DFT results

compound & symmetry & method & result \\
\hline
N4 Nb4 Ta3 V1 Zr4 & #107 & SevenNet-l3i5 (machine-learned potential) & arithmetic mean of the Voigt and Reuss shear moduli 50.04 GPa; Young's modulus E in the Hill approximation 138.6 GPa; maximum phonon frequency at Γ (simulation cell) 578.0 1/cm; alloy formation enthalpy from the P4mm parent compounds ZrTaNbN and ZrNbVN 0.544 meV/atom; Poisson's ratio (Hill) 0.385; polycrystalline longitudinal elastic wave velocity v_l 5.359 km s⁻¹ \\
Ag1 I2 Rb1 & #119 & SevenNet-0 (machine-learned potential) & arithmetic mean of the Voigt and Reuss shear moduli 4.60 GPa; Young's modulus E in the Hill approximation 12.36 GPa; c11 22.53 GPa; c12 6.48 GPa; c13 9.91 GPa; c33 21.69 GPa \\
Ag2 Cd1 Se1 Si1 Te3 & #8 & PET-OMat-S+D3(BJ) (machine-learned potential) & arithmetic mean of the Voigt and Reuss shear moduli 11.99 GPa; Young's modulus E in the Hill approximation 31.77 GPa; Poisson's ratio (Hill) 0.325; polycrystalline longitudinal elastic wave velocity v_l 2.820 km s⁻¹; shear sound speed (polycrystalline) 1.436 km s⁻¹; Debye temperature (elastic) 155.6 K \\
Ca4PdPt3In2 & P1 & PET-OMAD-S (machine-learned potential) & arithmetic mean of the Voigt and Reuss shear moduli 28.23 GPa; Young's modulus E in the Hill approximation 74.86 GPa; maximum phonon frequency at Γ (simulation cell) 208.4 1/cm; alloy formation enthalpy from the C2/c parent compounds Ca₂Pt₂In and Ca₂Pd₂In -0.990 meV/atom; Poisson's ratio (Hill) 0.326; polycrystalline longitudinal elastic wave velocity v_l 3.670 km s⁻¹ \\
La4PtAu3Ge8 & Cm & PET-MAD-S 1.6 (machine-learned potential) & arithmetic mean of the Voigt and Reuss shear moduli 24.93 GPa; Young's modulus E in the Hill approximation 67.67 GPa; maximum phonon frequency at Γ (simulation cell) 213.1 1/cm; alloy formation enthalpy from the Cmcm parent compounds LaPtGe₂ and LaAuGe₂ 2.849 meV/atom; Poisson's ratio (Hill) 0.357; polycrystalline longitudinal elastic wave velocity v_l 3.512 km s⁻¹ \\
Ta2 Ti1 W8 & #12 & MACE-MPA-0 (machine-learned potential) & arithmetic mean of the Voigt and Reuss shear moduli 116.6 GPa; Young's modulus E in the Hill approximation 311.2 GPa; Poisson's ratio (Hill) 0.335; polycrystalline longitudinal elastic wave velocity v_l 5.213 km s⁻¹; shear sound speed (polycrystalline) 2.598 km s⁻¹; Debye temperature (elastic) 341.3 K \\
ordered ScTe₀.₂₅Se₀.₇₅ & #221 & PET-OMat-S (machine-learned potential) & arithmetic mean of the Voigt and Reuss shear moduli 27.11 GPa; Young's modulus E in the Hill approximation 72.44 GPa; maximum phonon frequency at Γ (simulation cell) 270.5 1/cm; Poisson's ratio (Hill) 0.336; polycrystalline longitudinal elastic wave velocity v_l 4.621 km s⁻¹; shear sound speed (polycrystalline) 2.296 km s⁻¹ \\
ordered Cs₂Te₂.₅Se₀.₅ & #8 & PET-OMAD-S+D3(BJ) (machine-learned potential) & arithmetic mean of the Voigt and Reuss shear moduli 10.24 GPa; Young's modulus E in the Hill approximation 26.43 GPa; maximum phonon frequency at Γ (simulation cell) 169.6 1/cm; alloy formation enthalpy from the Cmc21 parent compounds Cs₂Te₃ and Cs₂Se₃ 25.43 meV/atom; Poisson's ratio (Hill) 0.291; polycrystalline longitudinal elastic wave velocity v_l 2.530 km s⁻¹ \\
YPb3 & Pm-3m & PET-OMAD-S (machine-learned potential) & arithmetic mean of the Voigt and Reuss shear moduli 8.72 GPa; Young's modulus E in the Hill approximation 24.81 GPa; c11 55.03 GPa; c12 52.50 GPa; c44 23.36 GPa; Poisson's ratio (Hill) 0.422 \\
Al1 Nb1 O7 Sc2 & #8 & SevenNet-l3i5 (machine-learned potential) & arithmetic mean of the Voigt and Reuss shear moduli 41.87 GPa; Young's modulus E in the Hill approximation 113.0 GPa; Poisson's ratio (Hill) 0.350; polycrystalline longitudinal elastic wave velocity v_l 7.094 km s⁻¹; shear sound speed (polycrystalline) 3.412 km s⁻¹; Debye temperature (elastic) 479.6 K \\
At1 P1 Sr2 & #166 & PET-MAD-S 1.6 (machine-learned potential) & arithmetic mean of the Voigt and Reuss shear moduli 15.53 GPa; Young's modulus E in the Hill approximation 38.82 GPa; Poisson's ratio (Hill) 0.250; polycrystalline longitudinal elastic wave velocity v_l 3.148 km s⁻¹; shear sound speed (polycrystalline) 1.818 km s⁻¹; Debye temperature (elastic) 180.7 K \\
Ag2 Al1 Cu2 Ga2 In1 Se4 Te4 & #5 & PET-MAD-S 1.6 (machine-learned potential) & arithmetic mean of the Voigt and Reuss shear moduli 19.47 GPa; Young's modulus E in the Hill approximation 51.84 GPa; maximum phonon frequency at Γ (simulation cell) 318.9 1/cm; alloy formation enthalpy from the C2 parent compounds AgCuAlGaSe₂Te₂ and AgCuInGaSe₂Te₂ 3.130 meV/atom; Poisson's ratio (Hill) 0.331; polycrystalline longitudinal elastic wave velocity v_l 3.707 km s⁻¹ \\